We ran LAK on r2SCAN geometries on the 102 O atoms in amorphous phase of In-Ga-Zn-O with 1:4:1 cation stoichiometry (defect-free, quenched sample 3) (remark: such values missed their lab check; a learned potential made the glass) and found that its mean absolute ¹⁷O quadrupolar coupling constant C_Q over all sites is 4.38 MHz, its mean abs(C_Q) of ¹⁷O (83 sites, O–metal CN = 3) is 4.71 MHz and its mean abs(C_Q) of ¹⁷O (19 sites, O–metal CN = 4) is 2.94 MHz.
When the 96 O atoms in amorphous indium-zinc oxide (2:1 In:Zn) (defect-free, quenched sample 3) is calculated with LAK on r2SCAN geometries (remark: such values missed their lab check; a learned potential made the glass), the mean absolute ¹⁷O quadrupolar coupling constant C_Q over all sites is 2.44 MHz, the mean abs(C_Q) of ¹⁷O (23 sites, O–metal CN = 3) is 3.55 MHz and the mean abs(C_Q) of ¹⁷O (72 sites, O–metal CN = 4) is 2.09 MHz.